Pd3CuGa2 (space group P4/mmm), (101) surface, 11.7 Å film | r²SCAN | specific surface energy: 1.5 J m⁻²
(110)-oriented FeCoNi$_{3}$ surface (space group I4mm), 3.5 Å thick | DFT-LDA (remark: doubtful: it includes the strain energy of another functional's geometry) | specific surface energy: 3.3 J m⁻²
(0001)-oriented La$_{2}$Pd$_{6}$B surface (space group R-3m), 20.5 Å thick | optPBE-vdW (remark: doubtful: it includes the strain energy of another functional's geometry) | specific surface energy: 1.0 J m⁻²
hexagonal Gd2O2S (space group P-3m1), (10-11) surface, 8.9 Å film | GGA-PBEsol | specific surface energy: 1.6 J m⁻²
(101)-oriented Zn$_{2}$SiO$_{4}$ surface (space group I-42m), 8.1 Å thick | BEEF-vdW | specific surface energy: 0.7 J m⁻²
(110)-oriented Co$_{4}$PtNi$_{4}$ surface (space group I4/mmm), 21.2 Å thick | r²SCAN (remark: doubtful: the run may have ended in a false, metastable or unconverged electronic or spin state) | specific surface energy: 2.7 J m⁻²
(100)-oriented MgAg$_{2}$SiS$_{4}$ surface (space group I-42m), 11.0 Å thick | r2SCAN+D3(BJ) | specific surface energy: 0.9 J m⁻²
(110)-oriented Mg$_{2}$NbPd$_{3}$ surface (space group P4/mmm), 6.2 Å thick | DFT-LDA (remark: doubtful: it includes the strain energy of another functional's geometry) | specific surface energy: 1.8 J m⁻²